DFT results

PBEsol run on orthorhombic As1 Cu1 Li1 Na1 (space group Ama2, No. 40) (remark: doubtful: the gap is so narrow that the bands may be inverted) finished: me* = 0.34 m_e
LDA run on orthorhombic Cs4 Li2 Na2 Se1 Te3 (space group Fmm2, No. 42) finished: me* = 0.22 m_e
LDA run on rhombohedral Br6 Cu2 Te1 (space group R-3, No. 148), free-standing 2D crystal, 1 monolayer finished: me* = 0.40 m_e
AM05 run on NaLi2Rh3S6 (space group R-3) finished: me* = 0.38 m_e
mBEEF run on rhombohedral Au1 Cl1 Rb2 (space group R-3m, No. 166) finished: me* = 0.50 m_e
rev-vdW-DF2 run on BiSbSSe2 (space group Cm) finished: me* = 0.20 m_e
v2-sregTM run on orthorhombic Au4 K4 S1 Se7 (space group Imm2, No. 44) finished: me* = 0.67 m_e
PBEsol run on Ba2Sr2S3O (space group I4/mmm) finished: me* = 0.44 m_e
PBEsol+D3(BJ) run on tetragonal Au2 Ba1 O8 Sr4 (space group I4/mmm, No. 139) finished: me* = 0.53 m_e
rev-vdW-DF2 run on monoclinic Ga6 S1 Se3 Te2 (space group Cm, No. 8) finished: me* = 0.19 m_e
rVV10 run on YSiTe3 (space group P-31m), sheet, 3 layers finished: me* = 0.33 m_e
LDA run on ZrBrCl (space group R3m), sheet, 3 layers (remark: doubtful: the gap is so narrow that the bands may be inverted) finished: me* = 0.79 m_e
vdW-DF3-opt1 run on tetragonal Cl2 F1 Rb1 (space group P4/mmm, No. 123) finished: me* = 0.57 m_e
OFR2 run on Nb4Co4SiGe3 (space group P-43m) finished: me* = 0.26 m_e
PBEsol run on monoclinic Na1 Rb1 S2 Zn1 (space group C2/c, No. 15) finished: me* = 0.26 m_e
HISS run on AgNCO (space group P21/m), sheet, 2 layers finished: me* = 0.93 m_e
HLE16 run on Al2SeS2 (space group Cc) finished: me* = 0.42 m_e
r2SCAN run on triclinic F2 H4 K3 Sc1 (space group P-1, No. 2) finished: me* = 1.31 m_e
r²SCAN+rVV10 run on monoclinic ordered MoTe1.5S0.5 (space group Cm, No. 8) finished: me* = 0.80 m_e
r2SCAN run on orthorhombic ordered Cd0.2Zn0.8S (space group Imm2, No. 44) finished: me* = 0.19 m_e
r2SCAN run on CsRbAgP (space group Ama2) finished: me* = 0.55 m_e
HSE06 run on orthorhombic Ag2 Sn1 Te3 (space group Fdd2, No. 43) (remark: doubtful: the gap is so narrow that the bands may be inverted) finished: me* = 0.04 m_e
HSE06 run on cubic Be3 Hg1 S4 (space group P-43m, No. 215) finished: me* = 0.23 m_e
rVV10 run on AuAlClBr3 (space group P1) finished: me* = 0.37 m_e